DFT results

YHO2 (P21/m) | MACE-MPA-0 (machine-learned potential) | mean atomic volume 11.4 Å³/atom
Sr2MgHg3 (Cm) | PET-OMat-S (machine-learned potential) | shear modulus (VRH average) 9.52 GPa | Hill-averaged Young's modulus 25.61 GPa | Poisson's ratio (Hill) 0.345 | aggregate compressional wave velocity VP 2.326 km s⁻¹ | vt (polycrystal) 1.131 km s⁻¹ | elastic-constant Debye temperature TD 122.0 K
RhAgP2O8 (C2/m), (001)-plane biaxial strain: +3%, cell clamped out of plane | MS-PBEl | net magnetization 0.08 μ_B/atom
MnFe3PtNi (Pmm2), at 2.5 GPa | HSE12 | electronic density of states near the Fermi level (within about 0.2 eV) 0.215 states/eV per atom | DOS spin polarization near EF -17.09 % | maximum local spin moment 3.756 Bohr magnetons
MgCdS2 (P3m1), +2% biaxial strain in the (10-10) plane | GLLB-SC | electron effective mass 0.24 m_0
Ir2Ni (P-3m1), (11-20) biaxial strain, ε = +0.75% | vdW-DF2 | electronic density of states near the Fermi level (within about 0.2 eV) 1.318 states/eV per atom | mean carrier speed at the Fermi energy 3.925 10⁵ m/s
InCl3, sheet, in the InBr3 lattice | r²SCAN | conduction band minimum below the vacuum level 4.56 eV
VW3S4Te4 (Pm) | r²SCAN+D3(BJ) | mean distance between the vanadium site and the 6 closest atoms 2.518 Å
TaVS2Se2 (R3m) | optB88-vdW (remark: doubtful: it includes the strain energy of another functional's geometry) | formation energy per atom -1.05 eV per atom
LaAuSbBi (Pmm2), -2% [001] uniaxial strain | PBEsol | mean atomic volume 26.0 Å³/atom
In2Ga2AsSb3 (R-3m), -2.25% uniaxial strain along [0001] | r²SCAN-L | calculated energy band gap 0.00 eV
Sn2Mg3S4Se (R3m) | EV93 | calculated energy band gap 0.57 eV
In3Ga3Sb2As4 (P3m1) | PBEsol | formation energy per atom -0.12 eV per atom
CdHgSeTe (Pmm2), (010) biaxial strain, ε = +2% | HSE06 | calculated minimum direct band gap 0.314 eV
Li5PS4Cl2 (Amm2), -3% [010] uniaxial strain | LDA | directional harmonic mean hole mass ⟨1/mh*⟩⁻¹ 1.120 m_0
C15 TiCo2 (Fd-3m) | TM | electronic density of states near the Fermi level (within about 0.2 eV) 1.388 states/eV per atom